Crystal; Symmetry; Case; Theory; Remark; Result
ordered inverse spinel dizinc stannate; #91; C_Zn center, at the 4a Wyckoff position with 6 O nearest neighbours, average distance 2.13 Å; HSE06; "a lower state may be missing; a further charge may be stable"; "most positive thermodynamically stable charge state 2 e; lowest charge state that is stable 0.00 e"
rutile (titanium(IV) oxide); -; Sn_Ti center; DD-RSH-CAM; a charge may not be stable; most positive thermodynamically stable charge state 2 e
trigonal tellurium; -; Ge_Te center; HSE06; "a further charge may be stable; this method missed its lab check"; "most positive thermodynamically stable charge state 0.00 e; lowest charge state that is stable -2 e"
cubic BAs; F-43m; interstitial Fe; DD-RSH-CAM; "a lower state may be missing; a charge may not be stable; this method missed its lab check"; most positive thermodynamically stable charge state 2 e
rutile germanium(IV) oxide; -; Clᵢ center; r2SCAN with HSE06 band edges; "a lower state may be missing; a further charge may be stable"; "most positive thermodynamically stable charge state 3 e; lowest charge state that is stable -1 e"
monoclinic HfO2; P21/c; Re on Hf's site; DD-RSH-CAM; -; "most positive thermodynamically stable charge state 3 e; lowest charge state that is stable -3 e"
sellaite (magnesium difluoride); -; Ta_Mg center; DD-RSH-CAM; -; "most positive thermodynamically stable charge state 3 e; lowest charge state that is stable -1 e"
zinc-blende GeSi; F-43m; Ba on Ge's site; r2SCAN with HSE06 band edges; a further charge may be stable; most positive thermodynamically stable charge state 0.00 e
diamond-cubic Ge; Fd-3m; interstitial Mn; DD-RSH-CAM; "a lower state may be missing; a further charge may be stable; this method missed its lab check"; "most positive thermodynamically stable charge state 2 e; lowest charge state that is stable 0.00 e"
α-Al2O3; R-3c; Na on Al's site; HSE06; a further charge may be stable; "most positive thermodynamically stable charge state 0.00 e; lowest charge state that is stable -2 e"
YAl3N4; Cm, #8; Mn atom occupying an Y lattice site, chemically ordered alloy; r2SCAN with HSE06 band edges; "a further charge may be stable; this method missed its lab check"; "most positive thermodynamically stable charge state 2 e; lowest charge state that is stable -1 e"
rhombohedral barium metatitanate; -; B_O center; DD-RSH-CAM; a further charge may be stable; most positive thermodynamically stable charge state 5 e
α-GeTe; R3m; interstitial O; HSE06; "a further charge may be stable; a lower state may be missing; this method missed its lab check"; "most positive thermodynamically stable charge state 0.00 e; lowest charge state that is stable -2 e"
alpha-trisilicon tetranitride; -; As_N center, Wyckoff position 6c, coordinated by 3 Si at an average distance of 1.73 Å; r2SCAN with HSE06 band edges; "a charge may not be stable; a further charge may be stable; the carriers may be the host's own"; most positive thermodynamically stable charge state 4 e
ZrO2; P42/nmc; Ga on Zr's site; HSE06; not checked against measurements; "most positive thermodynamically stable charge state 1 e; lowest charge state that is stable -3 e"
3R-moly disulfide; #160; Y_Mo center; r2SCAN+rVV10 with HSE06 band edges; this method missed its lab check; most positive thermodynamically stable charge state 0.00 e
ordered In₀.₁₂₅Al₀.₈₇₅N; #8; Nb_In center, chemically ordered alloy; r2SCAN with HSE06 band edges; a further charge may be stable; "most positive thermodynamically stable charge state 2 e; lowest charge state that is stable 0.00 e"
GaAl7N8; Cm; La on Al's site, an ordered alloy, on the 2a site with 4 N neighbours at a mean 1.90 Å; DD-RSH-CAM; -; "most positive thermodynamically stable charge state 2 e; lowest charge state that is stable 0.00 e"
zinc-blende indium monoantimonide; #216; Cᵢ center; DD-RSH-CAM; "a lower state may be missing; a further charge may be stable; this method missed its lab check"; "most positive thermodynamically stable charge state 1 e; lowest charge state that is stable 0.00 e"
B3 aluminium antimonide; -; F_Sb center; HSE06; -; "most positive thermodynamically stable charge state 2 e; lowest charge state that is stable -2 e"
3C-SiC; F-43m; Cr on Si's site; DD-RSH-CAM; "a charge may not be stable; this method missed its lab check"; "most positive thermodynamically stable charge state 0.00 e; lowest charge state that is stable -1 e"
2H-WSe2; P63/mmc; Cl on Se's site; DD-RSH-CAM; "a further charge may be stable; this method missed its lab check"; "most positive thermodynamically stable charge state 1 e; lowest charge state that is stable 0.00 e"
diamond cubic elemental silicon; #227; Ba_Si center; DD-RSH-CAM; -; most positive thermodynamically stable charge state 1 e
dysprosium sesquioxide; #206; Bᵢ center; DD-RSH-CAM; "a lower state may be missing; this method missed its lab check"; "most positive thermodynamically stable charge state 3 e; lowest charge state that is stable -1 e"
c-diindium trioxide; -; Hᵢ center; r2SCAN with HSE06 band edges; a lower state may be missing; "most positive thermodynamically stable charge state 1 e; lowest charge state that is stable 0.00 e"
zinc-blende gallium monophosphide; -; Si_Ga center; DD-RSH-CAM; this method missed its lab check; "most positive thermodynamically stable charge state 1 e; lowest charge state that is stable 0.00 e"
alpha-germanium(II) selenide; #62; Ga_Ge center; DD-RSH-CAM; this method missed its lab check; "most positive thermodynamically stable charge state 1 e; lowest charge state that is stable -1 e"
alpha-tin(II) oxide; -; Ta_Sn center; HSE06; "a further charge may be stable; a charge may not be stable; this method missed its lab check"; most positive thermodynamically stable charge state 2 e
ordered Ge₀.₂₅Si₀.₇₅; #115; Auᵢ center, chemically ordered alloy; DD-RSH-CAM; "a lower state may be missing; this method missed its lab check"; most positive thermodynamically stable charge state 1 e
wurtzite zinc monoxide; -; Al_Zn center; DD-RSH-CAM; "a further charge may be stable; this method missed its lab check"; "most positive thermodynamically stable charge state 1 e; lowest charge state that is stable 0.00 e"
2H-tungsten(IV) sulfide; -; Tiᵢ center; r2SCAN+rVV10 with HSE06 band edges; "a lower state may be missing; a further charge may be stable"; "most positive thermodynamically stable charge state 2 e; lowest charge state that is stable 0.00 e"
diamond (carbon); -; Arᵢ center; r2SCAN with HSE06 band edges; "the carriers may be the host's own; a lower state may be missing"; "most positive thermodynamically stable charge state 2 e; lowest charge state that is stable 0.00 e"